DFT results

Formula; System; Method; Remark; Work function with the adsorbate [eV]
Ir(111) with one fcc-bound O atom per four top-layer Ir atoms (2×2 periodicity); intact adsorbed CH3, coverage 0.98 per nm²; r²SCAN on r²SCAN+rVV10 geometries; -; 5.60
bare (111)-oriented copper surface; adsorbed product of the step AlHMe2 → AlMe2* + H*, coverage 1.14 per nm²; r²SCAN on r²SCAN+rVV10 geometries; the product may have lower forms; 4.63
bare NiSi(010), in the setting Pnma, whose b is the shortest axis; intact adsorbed HfI4, coverage 0.89 per nm²; r²SCAN on r²SCAN+rVV10 geometries; "the thin slab distorts; the surface is metastable, as it has a lower form; partly dissociated, with a bond stretched by over 18%; at best metastable, as a reacted form is lower"; 4.78
bare (111)-oriented platinum surface; adsorbed product of the step SiH2Cl2 → SiH2Cl* + Cl*, coverage 0.94 per nm²; r²SCAN on r²SCAN+rVV10 geometries; "the program warned about the relaxation's electronic state; the product may have lower forms"; 5.38